DFT results

Task: estimate the r2SCAN result for amorphous Al$_{0.29}$Ta$_{0.27}$Hf$_{0.25}$Si$_{0.19}$O$_x$ (remark: a learned potential made the glass).
Answer: static dielectric constant 11.6

Q: What does r2SCAN+rVV10 give for amorphous Sn$_{0.45}$Zn$_{0.28}$Ga$_{0.19}$In$_{0.08}$O$_x$ (remark: a learned potential made the glass)?
A: The density is 6.179 g/cc, the Young's modulus is 114 GPa, the cation coordination number (mean) is 5.23, the mean nearest-neighbour bond distance is 2.029 Å and the ΔE$_f$ is -1.75 eV/atom.

Task: estimate the r2SCAN with HSE06's shift result for amorphous Ge–Te–Se (22 at.% Ge, 23 at.% Te and 55 at.% Se) (remark: a learned potential made the glass).
Answer: index of refraction (n) for 1550 nm light 2.884

Q: What does r2SCAN+rVV10 give for amorphous silicon aluminum oxynitride (Si$_{0.62}$Al$_{0.38}$O$_{0.606}$N$_{0.803}$) (remark: a learned potential made the glass)?
A: The density is 2.960 g/cc, the Young's modulus is 194 GPa, the cation coordination number (mean) is 4.11, the mean nearest-neighbour bond distance is 1.765 Å and the ΔE$_f$ is -1.91 eV/atom.

Q: What does r2SCAN with HSE06's shift give for amorphous Ge–Sb–Te–S (43 at.% Ge, 5 at.% Sb, 44 at.% Te and 8 at.% S) (remark: a learned potential made the glass)?
A: The index of refraction (n) for 1550 nm light is 4.619.

Q: What does r2SCAN+rVV10 give for amorphous Ge–Sb–Te–Se (13 at.% Ge, 15 at.% Sb, 48 at.% Te and 24 at.% Se) (remark: a learned potential made the glass)?
A: The density is 5.314 g/cc, the Young's modulus is 19.0 GPa, the average number of nearest neighbors per atom is 2.52, the mean nearest-neighbour bond distance is 2.669 Å and the ΔE$_f$ is -0.0376 eV/atom.

Task: estimate the r2SCAN result for amorphous Co–Zr–Y (79 at.% Co, 11 at.% Zr and 10 at.% Y) (remark: a learned potential made the glass).
Answer: density 7.811 g/cc, mean nearest-neighbour bond distance 2.682 Å and ΔE$_f$ -0.00448 eV/atom

Q: What does r2SCAN+rVV10 give for amorphous Nb$_{0.32}$Zr$_{0.07}$Te$_{0.61}$O$_x$ (remark: a learned potential made the glass)?
A: The density is 5.092 g/cc, the Young's modulus is 49.7 GPa, the cation coordination number (mean) is 4.70, the mean nearest-neighbour bond distance is 1.971 Å and the ΔE$_f$ is -1.89 eV/atom.

Task: estimate the r2SCAN+rVV10 result for amorphous indium tin oxide (In$_{0.93}$Sn$_{0.07}$O$_{1.535}$) (remark: a learned potential made the glass).
Answer: density 6.913 g/cc, Young's modulus 116 GPa, cation coordination number (mean) 5.68, mean nearest-neighbour bond distance 2.161 Å and ΔE$_f$ -1.78 eV/atom

Q: What does r2SCAN give for amorphous Nb$_{0.39}$La$_{0.37}$Ti$_{0.24}$O$_x$ (remark: a learned potential made the glass)?
A: The static dielectric constant is 24.4.

Q: What does r2SCAN+rVV10 give for amorphous zinc tin oxide (Sn/(Zn+Sn) = 0.41) (remark: a learned potential made the glass)?
A: The density is 6.145 g/cc, the Young's modulus is 110 GPa, the cation coordination number (mean) is 4.97, the mean nearest-neighbour bond distance is 2.027 Å and the ΔE$_f$ is -1.67 eV/atom.

Q: What does r2SCAN give for amorphous HfTaO$_x$ (Hf:Ta = 78:22) (remark: a learned potential made the glass)?
A: The static dielectric constant is 19.1.

Q: What does r2SCAN with HSE06's shift give for amorphous Si$_{0.56}$Al$_{0.44}$O$_x$ (remark: a learned potential made the glass)?
A: The theoretical E$_{Tauc}$ is 6.46 eV and the index of refraction (n) for 633 nm light is 1.535.

Task: estimate the r2SCAN+rVV10 result for amorphous Ti51Ta49 oxide (remark: a learned potential made the glass).
Answer: density 6.017 g/cc, Young's modulus 103 GPa, cation coordination number (mean) 5.67, mean nearest-neighbour bond distance 1.951 Å and ΔE$_f$ -3.14 eV/atom

Q: What does r2SCAN with HSE06's shift give for amorphous Si65Ca26Zr9 oxynitride with 44% N (remark: a learned potential made the glass)?
A: The theoretical E$_{Tauc}$ is 3.73 eV and the index of refraction (n) for 633 nm light is 1.861.

Task: estimate the r2SCAN+rVV10 result for amorphous HfLaO$_x$ (Hf:La = 79:21) (remark: a learned potential made the glass).
Answer: density 8.699 g/cc, Young's modulus 133 GPa, cation coordination number (mean) 6.52, mean nearest-neighbour bond distance 2.201 Å and ΔE$_f$ -3.76 eV/atom

Q: What does r2SCAN+rVV10 give for amorphous Ge–Te–Se (13 at.% Ge, 60 at.% Te and 27 at.% Se) (remark: a learned potential made the glass)?
A: The density is 5.173 g/cc, the Young's modulus is 17.5 GPa, the average number of nearest neighbors per atom is 2.35, the mean nearest-neighbour bond distance is 2.618 Å and the ΔE$_f$ is 0.00906 eV/atom.

Q: What does r2SCAN+rVV10 give for amorphous Al$_{0.5}$Mg$_{0.23}$Hf$_{0.22}$Nb$_{0.05}$O$_x$ (remark: a learned potential made the glass)?
A: The density is 5.012 g/cc, the Young's modulus is 138 GPa, the cation coordination number (mean) is 5.15, the mean nearest-neighbour bond distance is 1.946 Å and the ΔE$_f$ is -3.27 eV/atom.

Task: estimate the r2SCAN with HSE06's shift result for amorphous In$_{0.59}$Sn$_{0.26}$Hf$_{0.15}$O$_x$ (remark: a learned potential made the glass).
Answer: index of refraction (n) for 633 nm light 2.094

Q: What does r2SCAN give for amorphous In95Al5 oxide (remark: a learned potential made the glass)?
A: The static dielectric constant is 16.1.

Q: What does r2SCAN give for amorphous silicon boron oxynitride (Si$_{0.74}$B$_{0.26}$O$_{0.526}$N$_{0.896}$) (remark: a learned potential made the glass)?
A: The static dielectric constant is 6.40.

Task: estimate the r2SCAN+rVV10 result for amorphous Hf84Mg16 oxide (remark: a learned potential made the glass).
Answer: density 8.858 g/cc, Young's modulus 147 GPa, cation coordination number (mean) 6.16, mean nearest-neighbour bond distance 2.093 Å and ΔE$_f$ -3.63 eV/atom

Task: estimate the r2SCAN result for amorphous HfTiTaO$_x$ (Hf:Ti:Ta = 85:8:7) (remark: a learned potential made the glass).
Answer: static dielectric constant 19.6

Q: What does r2SCAN+rVV10 give for amorphous Na34Al31Si20Mg15 oxide (remark: a learned potential made the glass)?
A: The density is 2.577 g/cc, the Young's modulus is 72.0 GPa, the cation coordination number (mean) is 4.47, the mean nearest-neighbour bond distance is 2.028 Å and the ΔE$_f$ is -2.85 eV/atom.

Task: estimate the r2SCAN+rVV10 result for amorphous Ta$_{0.54}$Mg$_{0.33}$Hf$_{0.13}$O$_x$ (remark: a learned potential made the glass).
Answer: density 7.110 g/cc, Young's modulus 97.7 GPa, cation coordination number (mean) 5.54, mean nearest-neighbour bond distance 2.008 Å and ΔE$_f$ -3.12 eV/atom

Task: estimate the r2SCAN+rVV10 result for amorphous In$_{0.66}$Al$_{0.16}$Ga$_{0.11}$Sn$_{0.07}$O$_x$ (remark: a learned potential made the glass).
Answer: density 6.092 g/cc, Young's modulus 106 GPa, cation coordination number (mean) 5.27, mean nearest-neighbour bond distance 2.070 Å and ΔE$_f$ -2.01 eV/atom

Task: estimate the r2SCAN result for amorphous SiNH (atomic ratio Si:N:H = 72:16:12, 2.440 g/cc) (remark: a learned potential made the glass).
Answer: static dielectric constant 16.4

Task: estimate the r2SCAN+rVV10 result for amorphous zinc tin oxide (Sn/(Zn+Sn) = 0.47) (remark: a learned potential made the glass).
Answer: density 6.235 g/cc, Young's modulus 118 GPa, cation coordination number (mean) 5.16, mean nearest-neighbour bond distance 2.040 Å and ΔE$_f$ -1.68 eV/atom

Q: What does r2SCAN with HSE06's shift give for amorphous Al70Mg24Hf6 oxide (remark: a learned potential made the glass)?
A: The theoretical E$_{Tauc}$ is 5.64 eV and the index of refraction (n) for 633 nm light is 1.712.

Task: estimate the r2SCAN result for amorphous Ta$_{0.62}$Hf$_{0.38}$O$_x$ (remark: a learned potential made the glass).
Answer: static dielectric constant 18.0

Q: What does r2SCAN with HSE06's shift give for amorphous HfMgO$_x$ (Hf:Mg = 85:15) (remark: a learned potential made the glass)?
A: The theoretical E$_{Tauc}$ is 5.45 eV and the index of refraction (n) for 633 nm light is 2.068.

Task: estimate the r2SCAN result for amorphous Zn61Sn32Al7 oxide (remark: a learned potential made the glass).
Answer: static dielectric constant 13.1